First-principles data

Within HSE06 hybrid DFT, LuMg(NO₃)₅ (space group P1) is found to have a calculated Eg of 5.71 eV.

FrAcPo₂ (space group P6₃/mmc) was studied in HSE06 hybrid DFT, where its calculated Eg equals 2.28 eV.

Ru₂VO₇ (space group P4₂/mmc) was studied in r²SCAN+rVV10, where its calculated Eg equals 0.00 eV.

Within r2SCAN meta-GGA, Hf₄W₁₄Bi (space group P4/mmm) (spin-unpolarized) is found to have a calculated Eg of 0.00 eV.